Relaxed structures from a DFT study of the aqueous oxidation of the Si-H bond of Si(SiH3)2(OH)-H (a cluster model of silicon) by H2O2 with F⁻; 3 further explicit waters, its parts already together, multistep oxidation

They can include metastable forms and fragments. Learned potentials proposed many of the starting structures.

The reactants' complex (1 F, 16 H, 6 O and 3 Si atoms, charge -1, singlet), relaxed in B3LYP-D4 in a continuum of water:
26
pbc="F F F"
O -0.679 -1.192 0.095
Si -0.933 -0.973 -1.532
Si -3.057 -0.005 -1.805
Si 0.694 0.411 -2.522
H -0.912 -2.286 -2.242
O -1.713 0.558 1.852
O -0.626 0.866 2.747
F 1.546 -1.973 0.864
O 1.073 2.177 1.174
O 2.878 0.231 0.643
O 0.812 -1.491 3.383
H 0.238 -1.534 0.403
H -3.361 0.11 -3.257
H -3.096 1.356 -1.209
H -4.118 -0.828 -1.163
H 0.391 0.563 -3.972
H 0.681 1.764 -1.902
H 2.067 -0.148 -2.39
H -1.323 -0.13 1.243
H -0.004 1.406 2.172
H 1.739 1.482 0.922
H 0.644 2.428 0.342
H 3.251 0.264 -0.25
H 2.396 -0.644 0.696
H 1.128 -1.731 2.478
H 0.285 -0.68 3.228

The products' complex (1 F, 16 H, 6 O and 3 Si atoms, charge -1, singlet), relaxed in B3LYP-D4 in a continuum of water:
26
pbc="F F F"
O 1.105 0.035 -0.181
Si 0.747 -0.388 1.375
Si 1.511 1.233 2.908
Si 1.774 -2.489 1.668
H -1.452 -0.769 0.839
O -2.361 -0.989 -0.581
O -0.887 -0.494 1.616
F 0.075 2.053 -1.259
O -0.147 -1.447 -2.236
O -2.482 1.759 -0.878
O -0.233 0.976 -3.626
H 0.411 -1.077 -1.518
H 0.933 2.571 2.6
H 1.132 0.876 4.303
H 2.995 1.347 2.853
H 1.233 -3.481 0.698
H 3.248 -2.407 1.469
H 1.53 -3.01 3.042
H -2.718 2.153 -0.025
H -2.498 -0.022 -0.731
H -1.656 -1.232 -1.227
H -0.229 -0.684 -2.854
H -1.503 1.925 -0.981
H -1.116 1.225 -3.938
H -0.122 1.449 -2.757
H 0.709 0.886 -0.58

An intermediate (1 F, 16 H, 6 O and 3 Si atoms, charge -1, singlet), relaxed in B3LYP-D4 in a continuum of water:
26
pbc="F F F"
O -0.075 -1.129 2.834
Si 0.345 -0.399 1.15
Si -1.009 1.465 1.676
Si -0.611 -2.274 0.088
H 1.8 -0.411 1.467
O 0.7 0.441 -0.487
O 1.617 -0.377 -1.274
F 0.202 -3.444 3.367
O -1.401 1.08 -2.112
O 2.009 2.829 -0.544
O 0.28 -0.428 -3.682
H 0.305 -0.632 3.575
H -0.936 2.624 0.744
H -0.669 1.976 3.036
H -2.438 1.041 1.731
H -1.073 -1.962 -1.291
H 0.334 -3.423 -0.019
H -1.797 -2.78 0.837
H 0.087 -2.436 3.132
H 1.163 -0.423 -2.156
H -0.669 0.908 -1.468
H -1.387 2.038 -2.258
H 1.395 3.479 -0.172
H 1.515 1.972 -0.498
H -0.424 0.165 -3.324
H 0.738 0.101 -4.352

An intermediate (1 F, 16 H, 6 O and 3 Si atoms, charge -1, singlet), relaxed in B3LYP-D4 in a continuum of water:
26
pbc="F F F"
O -0.67 -0.073 0.138
Si 0.729 1.732 0.435
Si -1.072 2.789 -0.628
Si 2.215 0.459 -0.866
H 0.493 1.308 1.835
O 1.872 3.046 0.694
O 1.236 4.085 1.5
F -0.039 -2.174 1.454
O -2.176 -2.966 2.708
O -0.943 -1.431 -2.258
O 0.135 -3.465 -0.78
H -0.811 -0.442 -0.767
H -0.754 4.195 -1.003
H -2.279 2.815 0.243
H -1.435 2.065 -1.877
H 3.532 1.128 -1.052
H 2.459 -0.865 -0.237
H 1.633 0.225 -2.215
H -0.414 -0.87 0.696
H 1.619 3.924 2.382
H -1.364 -2.644 2.227
H -2.798 -2.226 2.665
H -0.263 -1.12 -2.875
H -0.546 -2.226 -1.819
H -0.431 -4.249 -0.717
H 0.073 -3.02 0.116
